Calculations on the elementary step Mo((CH3)3CN)2Cl2* → Mo(CH3C(CH2)(CH3)N)((CH3)3CN)Cl2* + H* on an O-precovered (11.4 nm⁻²) Mo(110) slab (in-plane cell area 1.75 nm²) with harmonic transition-state theory on RPBE//rev-vdW-DF2 (remark: the layer has a lower arrangement that the search missed; the barrier may be too high, as the path starts above the reactants' lowest state; the layer rearranges into a higher form than its reference, and a lower one may exist; may be too fast, as any rise to the separated fragments isn't counted) yield a log10 of the reaction probability per collision from the gas (300 °C, if the layer doesn't block it) of -44.3. With harmonic transition-state theory on optB88-vdW//rev-vdW-DF2, we obtain for the bond-breaking step CH3CH(CH3)OH* → CH3CH(CH3)O* + hydrogen adatom on ruthenium (0001) with a preadsorbed CO density of 9.8 nm⁻² (in-plane cell area 1.02 nm²) (remark: the same calculation in rev-vdW-DF2 missed its lab check on clean surfaces' barriers; the barrier may be too high, as the path starts above the reactants' lowest state; any barrier to entering the layer is left out; may be too fast, as any rise to the separated fragments isn't counted) a log10 of the reaction probability per collision from the gas (300 °C, if the layer doesn't block it) of -3.3.